Computed values

## InGaZnO4 (amorphous, quench rate = 270 K/ps), O atom (neighbours Zn at 1.92 Å (which has 4 O), Zn at 1.95 Å (4 O), Zn at 1.99 Å (4 O), Zn at 2.03 Å (4 O); 3.13 Å from the defect) at an O vacancy (charge +2; the missing O was bonded to 2 In and 2 Zn; nearest metals In at 2.2 Å, In at 2.4 Å, Zn at 2.7 Å, Zn at 2.9 Å and Zn at 3.1 Å), broadening width 1 eV, energies corrected to reproduce the experimental peak in ZnO
r²SCAN with a full core hole results
remark: such values missed their lab check; a learned potential made the glass
onset of the O K-edge absorption (where the cross-section reaches 0.25 Mb): 532.57 eV
centroid of the O K-edge absorption (over 528 to 548 eV): 538.59 eV
peak energy of the O K-edge absorption (1st of 2 peaks): 534.9 eV
peak energy of the O K-edge absorption (2nd of 2 peaks): 541.0 eV